* 4H-silicon carbide (P6_3mc), B–B complex (B_C–B_C), 4H polytype, charge +1, spin 1/2, on the quasi-cubic site of C and the quasi-cubic site of C, about C1 symmetry, nucleus: C with 4 Si at 1.84 to 1.91 Å, 3.12 Å from the atom with the most spin: DD-PBE0 on HSE06 geometries (remark: probably depends on the cell's size) A_iso(¹³C) 3.92 MHz, anisotropic ¹³C HFC A_aniso (A∥ = A_iso + 2A_aniso) 5.34 MHz, local spin population from Voronoi analysis 0.044 electrons